* Nd-doped polar orthorhombic HfO2 (Pca2₁) with Nd on 6.25% of cation sites and charge-compensating vacancies on 1.56% of O sites, (111)-oriented film at 0% biaxial strain, single Hf30Nd2O63 special quasirandom structure, lowest unconstrained polarization-switching path found for 32 formula units: r2SCAN+rVV10 (remark: not checked against measurements) transition-state energy for polarization switching, relative to the initial polar state 47.5 meV per formula unit
* hexagonal WC (P-6m2), Sn incorporated on the W sublattice (Sn_W): r2SCAN partial charge on tin from Bader analysis 1.41 e, μ(Sn) 0 μB, relaxation volume ΔV_rel 5.0 Å³, shortest Sn-C interatomic distance 2.33 Å, shortest Sn-W interatomic distance 2.84 Å